{"formula": "ordered NpOI0.5Br0.5", "sg": "Imma", "xc": "SevenNet-l3i5 (machine-learned potential)", "remark": "doubtful: it includes the strain energy of another functional's geometry", "enthalpy of mixing ΔH_mix from the P4/nmm end members NpOI and NpOBr [meV/atom]": -2.314}